* PtRuMoTa (Pmmm): HSE12s+SOC calculated band gap 0.00 eV
* zinc-blende HgTe: WC calculated band gap 0.00 eV [experimental value: band gap = 0.0 eV (zincblende, 298 K, zero-gap, direct)]
* GaLiTe₂ (P3m1): HSE06 calculated band gap 0.32 eV [experimental value: GaLiTe2 (chalcopyrite, I-42d): band gap = 2.31 eV]
* Al2Ag2Se3S (Cm), at 2 GPa: PBEsol calculated band gap 0.97 eV